Calculated properties

PtAlO<sub>4</sub> in I4<sub>1</sub>md, no. 109 by HSE03+SOC -> average DOS within approximately ±0.4 eV of the Fermi level 0.327 states/eV per atom